Simulation summary

Crystal; Space group; Case; Functional; Remark; Result
La2AgZnSb4; P-4m2; -1% biaxial strain in the (001) plane; PET-OMAD-S (machine-learned potential); -; "E(ε) − E(0) 1.465 meV per atom; average in-plane normal stress (+ tensile, − compressive) -0.958 GPa"
Ni9Sn2Sb; I4/mmm; -3% uniaxial strain along [100]; PBE; -; "E(ε) − E(0) 4.392 meV per atom; σ_uniaxial (tensile > 0) -3.461 GPa"
trigonal selenium; -; -2% biaxial strain in the (0001) plane; PET-MAD-S 1.6+D3(BJ) (machine-learned potential); doubtful: it relaxed to a cell whose proportions differ from the given one's by over 8%; "E(ε) − E(0) 1.222 meV per atom; average in-plane normal stress (+ tensile, − compressive) -0.372 GPa"
LaYSc2O6; P-3m1; -0.5% biaxial strain in the (0001) plane; PBE; -; "E(ε) − E(0) 0.602 meV per atom; average in-plane normal stress (+ tensile, − compressive) -1.191 GPa"
wurtzite aluminum nitride; -; +0.75% biaxial strain in the (0001) plane; MEAM (force field); -; "E(ε) − E(0) 1.274 meV per atom; average in-plane normal stress (+ tensile, − compressive) 2.569 GPa"
HgZn4Se4Te; Imm2; +2.4% biaxial strain in the (001) plane, other dimensions held; PET-OMAD-S (machine-learned potential); -; "E(ε) − E(0) 10.37 meV per atom; average in-plane normal stress (+ tensile, − compressive) 2.653 GPa"
Sn (tin); P63/mmc; +1.6% biaxial strain in the (11-20) plane, other dimensions held; GFN1-xTB (tight binding); -; "E(ε) − E(0) 7.079 meV per atom; average in-plane normal stress (+ tensile, − compressive) 1.972 GPa"
hexagonal Gd2O3; P-3m1; -3% uniaxial strain along [11-20], other dimensions held; MACE-MPA-0+D3(BJ) (machine-learned potential); -; "E(ε) − E(0) 10.77 meV per atom; σ_uniaxial (tensile > 0) -8.450 GPa"
Fe2Pt3; R-3m; -1.5% biaxial strain in the (0001) plane, other dimensions held; SevenNet-0 (machine-learned potential); -; "E(ε) − E(0) 21.69 meV per atom; average in-plane normal stress (+ tensile, − compressive) -18.11 GPa"
Y3In5N8; Cmm2; -2.4% biaxial strain in the (001) plane; PET-OMAD-S (machine-learned potential); -; "E(ε) − E(0) 16.26 meV per atom; average in-plane normal stress (+ tensile, − compressive) -8.427 GPa"
TaNi3Cu3Ga; Pmmm; -1.6% uniaxial strain along [100]; PET-OMat-S (machine-learned potential); -; "E(ε) − E(0) 0.460 meV per atom; σ_uniaxial (tensile > 0) -0.708 GPa"
Li2SrNb2O7; I4/mmm; -1% biaxial strain in the (001) plane; PBE; -; "E(ε) − E(0) 2.386 meV per atom; average in-plane normal stress (+ tensile, − compressive) -3.155 GPa"
CdHgSTe; R3m; +0.75% shear strain between [1-100] and [0001]; Stillinger-Weber (force field); -; "E(ε) − E(0) 0.102 meV per atom; τ 0.145 GPa"
ordered NiSi0.25Ge0.75; Pm; -1% uniaxial strain along [001]; PET-OMat-S (machine-learned potential); -; "E(ε) − E(0) 0.358 meV per atom; σ_uniaxial (tensile > 0) -0.899 GPa"
GeSi4C; P3m1; -2% biaxial strain in the (0001) plane; MACE-MPA-0 (machine-learned potential); -; "E(ε) − E(0) 5.386 meV per atom; average in-plane normal stress (+ tensile, − compressive) -2.424 GPa"
Ga3Al3N5As; Cm; +1% biaxial strain in the (001) plane; MACE-MPA-0 (machine-learned potential); -; "E(ε) − E(0) 2.002 meV per atom; average in-plane normal stress (+ tensile, − compressive) 2.473 GPa"
Sc2NbVAl4Sb4; C222; -1.6% biaxial strain in the (010) plane; MACE-MPA-0 (machine-learned potential); -; "E(ε) − E(0) 5.769 meV per atom; average in-plane normal stress (+ tensile, − compressive) -3.055 GPa"
Mo5Ge3; I4/mcm; +0.8% biaxial strain in the (001) plane; PET-MAD-S 1.6 (machine-learned potential); -; "E(ε) − E(0) 2.431 meV per atom; average in-plane normal stress (+ tensile, − compressive) 3.232 GPa"
WMoS3Te; P3m1; +1.6% biaxial strain in the (0001) plane; MACE-MPA-0+D3(BJ) (machine-learned potential); -; "E(ε) − E(0) 7.541 meV per atom; average in-plane normal stress (+ tensile, − compressive) 3.795 GPa"
Li6O2ClBr; P4/mmm; +3.6% uniaxial strain along [001]; PBEsol+D3(BJ); -; "E(ε) − E(0) 4.036 meV per atom; σ_uniaxial (tensile > 0) 3.011 GPa"
Ba2TiSnO6; P4mm; -1.5% uniaxial strain along [110]; PET-MAD-S 1.6+D3(BJ) (machine-learned potential); -; "E(ε) − E(0) 2.418 meV per atom; σ_uniaxial (tensile > 0) -3.929 GPa"
alpha-beryllium chloride; Ibam; -1% biaxial strain in the (100) plane; MACE-MPA-0+D3(BJ) (machine-learned potential); -; "E(ε) − E(0) 0.681 meV per atom; average in-plane normal stress (+ tensile, − compressive) -0.494 GPa"
BaHg2Si2Se7; Pc; +3% biaxial strain in the (001) plane; PET-MAD-S 1.6 (machine-learned potential); -; "E(ε) − E(0) 4.907 meV per atom; average in-plane normal stress (+ tensile, − compressive) 0.825 GPa"
PtNi3Al4; P4/mmm; +1.6% biaxial strain in the (001) plane; PBE; doubtful; E(ε) − E(0) 1.649 meV per atom